cubic diamond (C), +3.6% [110]/[001] shear strain by PBE+D4 → computed E_gap 4.01 eV; vs experiment: unstrained C (diamond, Fd-3m): band gap = 5.4 eV (0 K)
Ta5Pt3Si8 (space group Pm), +2.25% biaxial strain in the (001) plane by r2SCAN meta-GGA → lattice parameter a 6.748 Å, b lattice parameter 3.614 Å, cell length c 10.14 Å, mass density 11.56 g/cc, avg. NN distance rNN 2.477 Å, minimum first-shell distance around Si 2.336 Å
ordered Ga0.75Al0.25N (space group Pm), (001) in-plane biaxial strain of -2.25% by PBE+D3(BJ) → directional harmonic mean hole mass ⟨1/mh*⟩⁻¹ 0.545 m_e
ZnSiN2 (space group P3m1), +3.6% biaxial strain in the (0001) plane by DFT (PBEsol) → perpendicular strain ε⊥ along the (0001) normal -1.608 %
ordered Ga0.5Al0.5As (space group P3m1) by DFT (PBE) → mass density 4.330 g/cc, avg. NN distance rNN 2.482 Å, lattice parameter a 4.049 Å, cell length c 6.660 Å, mean distance between the arsenic site and the 4 closest atoms 2.486 Å
InGaAlN3 (space group P3m1), +2.4% uniaxial strain along [0001] by DFT (PBEsol) → mean lateral strain ε_lat -0.489 %
LiC (space group F-43m) by PBEsol+D3(BJ) → DOS within ~0.2 eV of EF 1.125 states/eV per atom, Fermi velocity averaged over the Fermi surface 3.657 10⁵ m/s
TaW (space group Cmmm), uniaxially strained by -1.5% along [100] by DFT (PBEsol) → lattice parameter a 3.158 Å, b lattice parameter 4.584 Å, cell length c 4.543 Å, mass density 18.42 g/cc, avg. NN distance rNN 2.766 Å, minimum first-shell distance around W 2.766 Å
ZrPt2NiGe4 (space group Pm), -1% uniaxial strain along [010] by DFT (PBEsol) → cell volume per atom 16.4 Å^3/atom
ordered ZnS0.8Se0.2 (space group I-4m2) by PBEsol+D3(BJ) → conduction-band effective mass 0.17 m_e
Fe3Co2Ni (space group Cmmm), uniaxially strained by -1.5% along [100] by EAM (force field) (remark: doubtful: it relaxed to a cell whose proportions differ from the given one's by over 8%) → strain-induced change in total energy 1.107 meV atom⁻¹, axial stress under uniaxial loading (tensile positive) -2.025 GPa
InB5N3Sb3 (space group C2) by PET-MAD-S 1.6+D3(BJ) (machine-learned potential) (remark: without LO-TO splitting) → top zone-centre optical mode 1429 cm^-1